{"compound": "ordered Hf₀.₅Ti₀.₅As₀.₅P₀.₅", "space_group": "P6₃mc", "system": "Te-on-P substitution, 1 out of 8", "method": "AM05", "remark": "doubtful: it includes the strain energy of another functional's geometry", "substitutional energy [eV]": 2.3}
{"compound": "Ir₈Cu", "space_group": "I4/mmm", "method": "HSEsol", "electronic density of states near the Fermi level (within about 0.2 eV) [states/eV per atom]": 0.790}
{"compound": "Hf₂W₂C₃Si", "space_group": "P6₃/mmc", "system": "Nb-on-W substitution, dopant: Nb, 25%", "method": "HSE06", "electronic density of states near the Fermi level (within about 0.4 eV) [states/eV per atom]": 0.273}
{"compound": "Ti₂GaC MAX phase", "system": "As-on-Ga substitution, 1 out of 8", "method": "r2SCAN", "electronic density of states near the Fermi level (within about 0.4 eV) [states/eV per atom]": 0.340}
{"compound": "Ti₆Pb₂O", "space_group": "P3̄m1", "system": "In-on-Pb substitution, 1 out of 6", "method": "r2SCAN", "substitutional energy [eV]": -0.3}
{"compound": "RbCN₄HO", "space_group": "P1̄", "system": "P-on-C substitution, 1 out of 6", "method": "r2SCAN", "total spin magnetic moment of the cell [Bohr magnetons]": 1, "maximum spin magnetic moment on a single atom [Bohr magnetons]": 0.145}
{"compound": "ordered Zr₀.₅Ti₀.₅Fe(110) surface", "space_group": "P4/mmm", "system": "film 8.5 angstroms in thickness", "method": "HSE06", "electronic density of states near the Fermi level (within about 0.2 eV) [states/eV per atom]": 0.636}
{"compound": "MgPt₅Ga", "space_group": "P4/mmm", "system": "neutral missing Mg atom, 28-site supercell", "method": "r2SCAN", "electronic density of states near the Fermi level (within about 0.4 eV) [states/eV per atom]": 0.740}